Calculated properties

With r2SCAN+rVV10, we obtain for CuAu-type In0.5Ga0.5As a theoretical bandgap energy of 0.35 eV. Measurements on In0.5Ga0.5As (alloy) find a band gap of 0.8 eV (polycrystal, 100 K, direct, n = 5e16 to 2.5e18 cm-3, photoconductivity).

Calculations on Mg2AsN3 [#36] with an optimally tuned hybrid with spin-orbit coupling yield a theoretical bandgap energy of 4.76 eV.

Calculations on La3Ga4 [#71] with r2SCAN+rVV10 yield a theoretical bandgap energy of 0.00 eV.

With DFT-PBEsol, we obtain for Sc6Fe2Pb [Immm] a theoretical bandgap energy of 0.00 eV.